Ta6Nb2PbSnB8 (Imm2) by r2SCAN -> ρ 11.86 g/cm3, energy above the lowest-energy combination of other phases 82 meV per atom, cohesive energy (E_coh) 7.15 eV per atom, Fermi-level density of states 0.25 per eV per atom
rhombohedral CoNi3GaGe3 (R3) by r2SCAN -> formation energy from the elements -0.2 eV per atom
monoclinic Li2CO3·H2O (C2/c), (0 0 1)-oriented surface by HSE06, as a correction to r2SCAN+rVV10 -> ionisation potential at the HSE06 level 7.14 eV, hybrid-functional (HSE06) electron affinity at the most stable facet 0.29 eV
monoclinic La2Ti3O9 (P2/m) by r2SCAN -> volume 13 A^3/atom